First-principles data

According to r2SCAN+rVV10, Bi10Se3 in R-3m has a free path beyond which half of the heat is carried at 300 K by the Boltzmann equation in r2SCAN of 13.8 nm and a share of the heat-carrying phonons' scattering that is by four-phonon collisions at 300 K by the Boltzmann equation in r2SCAN of 21.8 %.
According to r2SCAN meta-GGA, Cu<sub>3</sub>AsSe<sub>3</sub>S in Cm has a free path beyond which half of the heat is carried at 300 K by the Boltzmann equation in r2SCAN of 100.3 nm and a share of the heat-carrying phonons' scattering that is by four-phonon collisions at 300 K by the Boltzmann equation in r2SCAN of 11.3 %.
At the r2SCAN meta-GGA level, InZn<sub>2</sub>AgPo<sub>4</sub> in I-42m shows a free path beyond which half of the heat is carried at 300 K by the Boltzmann equation in r2SCAN of 72.9 nm and a share of the heat-carrying phonons' scattering that is by four-phonon collisions at 300 K by the Boltzmann equation in r2SCAN of 30.0 %.
At the r2SCAN meta-GGA level, AlCu<sub>3</sub>Se<sub>4</sub> in I-42m shows a free path beyond which half of the heat is carried at 300 K by the Boltzmann equation in r2SCAN of 137.6 nm and a share of the heat-carrying phonons' scattering that is by four-phonon collisions at 300 K by the Boltzmann equation in r2SCAN of 18.2 %.
At the r2SCAN meta-GGA level, AlSrGeF in P4/nmm shows a free path beyond which half of the heat is carried at 300 K by the Boltzmann equation in r2SCAN of 15.4 nm, a share of the heat-carrying phonons' scattering that is by four-phonon collisions at 300 K by the Boltzmann equation in r2SCAN of 8.0 % and a rise in the lattice thermal conductivity in r2SCAN at 300 K with one isotope of each element of 1.6 %.
According to r2SCAN meta-GGA, Al<sub>2</sub>Zr<sub>3</sub>O in P4<sub>1</sub>32 has a free path beyond which half of the heat is carried at 300 K by the Boltzmann equation in r2SCAN of 68.2 nm and a share of the heat-carrying phonons' scattering that is by four-phonon collisions at 300 K by the Boltzmann equation in r2SCAN of 1.9 %.
At the r2SCAN meta-GGA level, Mg3IrO6 in R-3 shows a free path beyond which half of the heat is carried at 300 K by the Boltzmann equation in r2SCAN of 41.8 nm and a share of the heat-carrying phonons' scattering that is by four-phonon collisions at 300 K by the Boltzmann equation in r2SCAN of 5.1 %.
According to r2SCAN+rVV10, Si<sub>2</sub>Te in Cmcm has a free path beyond which half of the heat is carried at 300 K by the Boltzmann equation in r2SCAN of 36.3 nm and a share of the heat-carrying phonons' scattering that is by four-phonon collisions at 300 K by the Boltzmann equation in r2SCAN of 11.7 %.
At the r2SCAN+rVV10 level, Sn3Te4 in R-3m shows a free path beyond which half of the heat is carried at 300 K by the Boltzmann equation in r2SCAN of 18.3 nm and a share of the heat-carrying phonons' scattering that is by four-phonon collisions at 300 K by the Boltzmann equation in r2SCAN of 8.7 %.
At the r2SCAN+rVV10 level, bismuth(III) sulfide (Bi<sub>2</sub>S<sub>3</sub>) in Pnma shows a free path beyond which half of the heat is carried at 300 K by the Boltzmann equation in r2SCAN of 15.4 nm, a mean lattice thermal conductivity with one isotope of each element at 300 K by the Boltzmann equation in r2SCAN of 1.38 W/(m K), a share of the heat-carrying phonons' scattering that is by four-phonon collisions at 300 K by the Boltzmann equation in r2SCAN of 9.0 % and a lattice thermal conductivity in its best direction at 300 K by the Boltzmann equation in r2SCAN of 2.28 W/(m K).
At the r2SCAN meta-GGA level, NiGd<sub>6</sub>Te<sub>2</sub> in P-62m shows a free path beyond which half of the heat is carried at 300 K by the Boltzmann equation in r2SCAN of 15.1 nm and a share of the heat-carrying phonons' scattering that is by four-phonon collisions at 300 K by the Boltzmann equation in r2SCAN of 6.3 %.
According to r2SCAN+rVV10, InY<sub>3</sub>Te<sub>2</sub> in Immm has a free path beyond which half of the heat is carried at 300 K by the Boltzmann equation in r2SCAN of 35.4 nm and a share of the heat-carrying phonons' scattering that is by four-phonon collisions at 300 K by the Boltzmann equation in r2SCAN of 10.0 %.
At the r2SCAN+rVV10 level, AsSe<sub>2</sub> in C2 shows a free path beyond which half of the heat is carried at 300 K by the Boltzmann equation in r2SCAN of 10.5 nm and a share of the heat-carrying phonons' scattering that is by four-phonon collisions at 300 K by the Boltzmann equation in r2SCAN of 15.0 %.
At the r2SCAN+rVV10 level, CdZnSn2Sb4 in I-4 shows a free path beyond which half of the heat is carried at 300 K by the Boltzmann equation in r2SCAN of 203.5 nm and a share of the heat-carrying phonons' scattering that is by four-phonon collisions at 300 K by the Boltzmann equation in r2SCAN of 18.8 %.
According to r2SCAN+rVV10, WSn<sub>2</sub>O<sub>5</sub> in P2<sub>1</sub>/c has a free path beyond which half of the heat is carried at 300 K by the Boltzmann equation in r2SCAN of 15.5 nm and a share of the heat-carrying phonons' scattering that is by four-phonon collisions at 300 K by the Boltzmann equation in r2SCAN of 12.1 %.
At the r2SCAN meta-GGA level, IrY<sub>6</sub>O<sub>12</sub> in R-3 shows a free path beyond which half of the heat is carried at 300 K by the Boltzmann equation in r2SCAN of 46.3 nm and a share of the heat-carrying phonons' scattering that is by four-phonon collisions at 300 K by the Boltzmann equation in r2SCAN of 7.2 %.
At the r2SCAN+rVV10 level, Bi<sub>8</sub>Te<sub>3</sub> in R-3m shows a free path beyond which half of the heat is carried at 300 K by the Boltzmann equation in r2SCAN of 16.6 nm and a share of the heat-carrying phonons' scattering that is by four-phonon collisions at 300 K by the Boltzmann equation in r2SCAN of 22.5 %.
At the r2SCAN meta-GGA level, PrGeH in Cmcm shows a free path beyond which half of the heat is carried at 300 K by the Boltzmann equation in r2SCAN of 35.2 nm and a share of the heat-carrying phonons' scattering that is by four-phonon collisions at 300 K by the Boltzmann equation in r2SCAN of 8.5 %.
According to r2SCAN meta-GGA, VPtO<sub>4</sub> in I4<sub>1</sub>md has a free path beyond which half of the heat is carried at 300 K by the Boltzmann equation in r2SCAN of 81.5 nm and a share of the heat-carrying phonons' scattering that is by four-phonon collisions at 300 K by the Boltzmann equation in r2SCAN of 4.2 %.
According to r2SCAN meta-GGA, Ga<sub>6</sub>Sr<sub>5</sub>O<sub>14</sub> in P2<sub>1</sub>/c has a free path beyond which half of the heat is carried at 300 K by the Boltzmann equation in r2SCAN of 10.2 nm, a share of the heat-carrying phonons' scattering that is by four-phonon collisions at 300 K by the Boltzmann equation in r2SCAN of 12.1 % and a lattice thermal conductivity in its best direction at 300 K by the Boltzmann equation in r2SCAN of 1.68 W/(m K).
At the r2SCAN+rVV10 level, InAsTe<sub>3</sub> in P2<sub>1</sub>/m shows a free path beyond which half of the heat is carried at 300 K by the Boltzmann equation in r2SCAN of 20.8 nm and a share of the heat-carrying phonons' scattering that is by four-phonon collisions at 300 K by the Boltzmann equation in r2SCAN of 7.0 %.
At the r2SCAN meta-GGA level, RuAlO<sub>4</sub> in P2<sub>1</sub>/c shows a free path beyond which half of the heat is carried at 300 K by the Boltzmann equation in r2SCAN of 66.2 nm and a share of the heat-carrying phonons' scattering that is by four-phonon collisions at 300 K by the Boltzmann equation in r2SCAN of 2.5 %.
According to r2SCAN meta-GGA, CoLiSbO<sub>4</sub> in Imma has a free path beyond which half of the heat is carried at 300 K by the Boltzmann equation in r2SCAN of 53.2 nm and a share of the heat-carrying phonons' scattering that is by four-phonon collisions at 300 K by the Boltzmann equation in r2SCAN of 3.9 %.
According to r2SCAN+rVV10, Ga<sub>2</sub>FeSe<sub>4</sub> in P-3m1 has a free path beyond which half of the heat is carried at 300 K by the Boltzmann equation in r2SCAN of 19.9 nm and a share of the heat-carrying phonons' scattering that is by four-phonon collisions at 300 K by the Boltzmann equation in r2SCAN of 11.5 %.
According to r2SCAN+rVV10, Zn3MnS4 in P3m1 has a free path beyond which half of the heat is carried at 300 K by the Boltzmann equation in r2SCAN of 201.3 nm and a share of the heat-carrying phonons' scattering that is by four-phonon collisions at 300 K by the Boltzmann equation in r2SCAN of 26.4 %.
According to r2SCAN meta-GGA, Ru<sub>2</sub>Sc<sub>7</sub>Te<sub>2</sub> in Imm2 has a free path beyond which half of the heat is carried at 300 K by the Boltzmann equation in r2SCAN of 27.8 nm and a share of the heat-carrying phonons' scattering that is by four-phonon collisions at 300 K by the Boltzmann equation in r2SCAN of 5.7 %.
At the r2SCAN+rVV10 level, orthorhombic bismuth(III) selenide in Pnma shows a free path beyond which half of the heat is carried at 300 K by the Boltzmann equation in r2SCAN of 14.9 nm, a mean lattice thermal conductivity with one isotope of each element at 300 K by the Boltzmann equation in r2SCAN of 0.92 W/(m K), a share of the heat-carrying phonons' scattering that is by four-phonon collisions at 300 K by the Boltzmann equation in r2SCAN of 7.7 % and a lattice thermal conductivity in its best direction at 300 K by the Boltzmann equation in r2SCAN of 1.45 W/(m K).
At the r2SCAN meta-GGA level, WMn<sub>3</sub>O<sub>6</sub> in R-3 shows a free path beyond which half of the heat is carried at 300 K by the Boltzmann equation in r2SCAN of 15.7 nm and a share of the heat-carrying phonons' scattering that is by four-phonon collisions at 300 K by the Boltzmann equation in r2SCAN of 11.5 %.
According to r2SCAN+rVV10, Ge<sub>2</sub>Te<sub>3</sub> in P-31m has a free path beyond which half of the heat is carried at 300 K by the Boltzmann equation in r2SCAN of 30.7 nm and a share of the heat-carrying phonons' scattering that is by four-phonon collisions at 300 K by the Boltzmann equation in r2SCAN of 6.0 %.
At the r2SCAN meta-GGA level, TaBiCaO<sub>5</sub> in Pbca shows a free path beyond which half of the heat is carried at 300 K by the Boltzmann equation in r2SCAN of 5.7 nm and a share of the heat-carrying phonons' scattering that is by four-phonon collisions at 300 K by the Boltzmann equation in r2SCAN of 8.5 %.
At the r2SCAN meta-GGA level, NiSnO3 in R-3 shows a free path beyond which half of the heat is carried at 300 K by the Boltzmann equation in r2SCAN of 102.2 nm and a share of the heat-carrying phonons' scattering that is by four-phonon collisions at 300 K by the Boltzmann equation in r2SCAN of 3.7 %.
At the r2SCAN+rVV10 level, InGd<sub>3</sub>O<sub>6</sub> in R-3 shows a free path beyond which half of the heat is carried at 300 K by the Boltzmann equation in r2SCAN of 121.7 nm and a share of the heat-carrying phonons' scattering that is by four-phonon collisions at 300 K by the Boltzmann equation in r2SCAN of 2.8 %.